First-principles data

Q: What does DFT (LDA) give for Al_Pt^0 in intermetallic PtNi3Al4 in I4/mmm (32-atom cell, from the pure elements) (remark: doubtful: it includes the strain energy of another functional's geometry)?
A: The formation energy is 2.38 eV.

Task: estimate the vdW-DF-cx result for H_i^0 in Al3BN2P2 in P3m1 (32-atom cell, from the pure elements) (remark: doubtful: it includes the strain energy of another functional's geometry).
Answer: formation energy 0.30 eV

Task: estimate the rVV10 result for a neutral V-on-Zr antisite in HfZrV4 in F-43m (24-atom cell, from the pure elements) (remark: doubtful: it includes the strain energy of another functional's geometry).
Answer: formation energy 0.25 eV

Q: What does SevenNet-0+D3(BJ) (machine-learned potential) give for a neutral Li interstitial in TiSiO4 in F-43m (24-atom cell, from the pure elements)?
A: The formation energy is -0.05 eV.

Task: estimate the DFT-PBEsol result for O_i^0 in niobium platinum boride (NbPtB) in Cmcm (30-atom cell, from the pure elements).
Answer: formation energy 0.75 eV

Q: What does DFT-PBEsol give for Va_Fe^0 in manganese zinc iron oxide (MnZnFe4O8) in F-43m (28-atom cell, from the pure elements) (remark: doubtful)?
A: The formation energy is 1.47 eV.

Task: estimate the DFT-r2SCAN result for a neutral Se vacancy in LiCuIn2Se4 in I-42m (32-atom cell, from the pure elements).
Answer: formation energy 2.65 eV

Q: What does r2SCAN+rVV10 give for Cu_i^0 in MnGeCl4 in C2/m (36-atom cell, from the pure elements)?
A: The formation energy is 2.62 eV.

Task: estimate the DFT (LDA) result for a neutral Ga vacancy (site 1 of 4) in Ga4AlAs4Sb in R3m (30-atom cell, from the pure elements) (remark: doubtful: it includes the strain energy of another functional's geometry).
Answer: formation energy 3.00 eV

Q: What does DFT (LDA) give for Va_Cd^0 (site 3 of 5) in lead cadmium sulfide (PbCd5S6) in Pm (24-atom cell, from the pure elements) (remark: doubtful: it includes the strain energy of another functional's geometry)?
A: The formation energy is 3.11 eV.

Task: estimate the r2SCAN+D3(BJ) result for Va_Se^0 (site 5 of 5) in CdZn5SSe5 in P3m1 (36-atom cell, from the pure elements).
Answer: formation energy 3.71 eV

Task: estimate the MACE-MPA-0 (machine-learned potential) result for Ba_i^0 in intermetallic Ba2Ag3ZnAl4 in P-4m2 (30-atom cell, from the pure elements).
Answer: formation energy 2.57 eV

Task: estimate the DFT-r2SCAN result for a neutral O vacancy (3-fold site) in Ca5Bi3O12 in P-62m (40-atom cell, from the pure elements).
Answer: formation energy 2.02 eV

Task: estimate the DFT-PBEsol result for In_Al^0 (site 2 of 2) in indium gallium aluminum phosphide (InGaAlP3) in Pm (24-atom cell, from the pure elements).
Answer: formation energy 0.76 eV

Task: estimate the DFT-r2SCAN result for S_Te^0 in MoVS3Te in P-6m2 (36-atom cell, from the pure elements) (remark: doubtful: it includes the strain energy of another functional's geometry).
Answer: formation energy -1.65 eV

Q: What does SevenNet-0 (machine-learned potential) give for Al_Ga^0 in intermetallic CrGaAl2 in I4/mmm (32-atom cell, from the pure elements)?
A: The formation energy is -0.29 eV.

Q: What does SOGGA give for Ga_Y^0 in intermetallic Mg3Y3Cu2Ga in P31m (27-atom cell, from the pure elements) (remark: doubtful: it includes the strain energy of another functional's geometry)?
A: The formation energy is 1.11 eV.

Q: What does DFT-HSE06 give for a neutral Se vacancy (site 1 of 3) in Ge4SSe3 in P21/m (32-atom cell, from the pure elements) (remark: doubtful: it includes the strain energy of another functional's geometry)?
A: The formation energy is 2.37 eV.

Task: estimate the r2SCAN+SOC result for a neutral Sc-on-Sb antisite in Sc3C2Sb in P63/mmc (36-atom cell, from the pure elements) (remark: doubtful: it includes the strain energy of another functional's geometry).
Answer: formation energy 0.96 eV

Q: What does PET-OMat-S (machine-learned potential) give for Al_Cu^0 in Heusler ScCu2Al (32-atom cell, from the pure elements)?
A: The formation energy is 0.31 eV.

Task: estimate the WC result for F_i^0 in scandium sesquitelluride in Immm (45-atom cell, Te-rich) (remark: doubtful: it includes the strain energy of another functional's geometry).
Answer: formation energy -2.73 eV

Q: What does PET-OMat-S (machine-learned potential) give for Va_Zr^0 (site 1 of 2) in intermetallic Zr6GaAl in P-6m2 (24-atom cell, from the pure elements)?
A: The formation energy is 1.69 eV.

Q: What does PET-MAD-S 1.6 (machine-learned potential) give for Ga_i^0 in gold gallium selenide (AuGa2Se4) in P-42m (28-atom cell, from the pure elements)?
A: The formation energy is -1.92 eV.

Q: What does SevenNet-l3i5 (machine-learned potential) give for Va_Zn^0 in zinc chromium telluride (ZnCr2Te4) in Fd-3m (28-atom cell, from the pure elements)?
A: The formation energy is 0.89 eV.

Task: estimate the PET-OMat-S (machine-learned potential) result for Va_Pt^0 in intermetallic ScRhPt2 in P4/mmm (32-atom cell, from the pure elements).
Answer: formation energy 2.34 eV

Q: What does DFT-PBEsol give for He_i^0 in beta-RbCO2 (32-atom cell, from the pure elements)?
A: The formation energy is 0.46 eV.

Q: What does DFT-r2SCAN give for In_Pd^0 (site 1 of 5) in intermetallic MgPd14In in P4/mmm (32-atom cell, from the pure elements)?
A: The formation energy is -1.78 eV.

Task: estimate the DFT-PBEsol result for Va_Mo^0 (next to 12 Fe, 3 Mo and 1 W) in intermetallic WMo3Fe8 in P3m1 (36-atom cell, from the pure elements) (remark: doubtful).
Answer: formation energy 3.79 eV

Task: estimate the MACE-MPA-0 (machine-learned potential) result for a neutral Ti-on-Sc antisite in ScTiMn4 in F-43m (24-atom cell, from the pure elements).
Answer: formation energy -0.51 eV

Q: What does GAM give for a neutral Cu vacancy in Ag5Cu2 in C2/m (35-atom cell, Cu-rich) (remark: doubtful: it includes the strain energy of another functional's geometry)?
A: The formation energy is 0.51 eV.

Task: estimate the SevenNet-0 (machine-learned potential) result for Va_Fe^0 (4-fold site) in zirconium iron phosphide (ZrFe6P4) in P-6m2 (33-atom cell, from the pure elements).
Answer: formation energy 0.54 eV

Task: estimate the DFT-PBEsol result for Va_Au^0 (site 4 of 5) in intermetallic CrAu12In3 in P4/mmm (32-atom cell, from the pure elements).
Answer: formation energy 0.65 eV